Computed values

We ran r2SCAN+rVV10 on a surface Mo atom (bonded to O and 10 Mo, and to O of the adsorbate; 1.2 Å below the adsorbate-free surface's top heavy atom; one of 2 alike) beside reacted hexafluoroacetylacetone (enol) (split into C5HF6O2 (on Mo) and H (on O)) on p(2×1)-O/Mo(110) (0.5 ML, threefold hollow) (coverage = 0.89/nm2) (remark: other products may be lower) and found that its bond length Mo-O is 2.07 Å, its shortest bond length Mo-Mo is 2.61 Å, its longest bond length Mo-Mo is 3.17 Å and its bond length Mo-O (to the adsorbate) is 2.29 Å.